Computed values

formula & symmetry & system & theory & mean atomic volume [Å^3/atom] \\
\hline
Al2AsGa4P5 & #25 & -1.5% axial strain in the [010] direction & PET-OMAD-S (machine-learned potential) & 20.5 \\
Ge2HfN4 & R3m & - & PET-OMAD-S (machine-learned potential) & 11.2 \\
Co3Ir2Si10 & R-3m & -2.4% biaxial strain in the (010) plane & DFT (r2SCAN) & 13.2 \\
MgZn2O3 (magnesium zinc oxide) & #146 & under an applied pressure of 5 GPa & CHGNet 0.3.0 (machine-learned potential) & 11.9 \\
MgZnO2 (magnesium zinc oxide) & #12 & -2.4% axial strain in the [100] direction & DFT (PBEsol) & 9.4 \\
C2Ge3Si4Sn & #8 & -2% (001) biaxial strain & MACE-MPA-0 (machine-learned potential) & 17.4 \\
HfS3SeZr & #156 & -1% axial strain in the [0001] direction & PBE+D3(BJ) & 22.1 \\
InGa2AlAs4 (indium gallium aluminum arsenide) & #8 & - & DFT (LDA) & 23.5 \\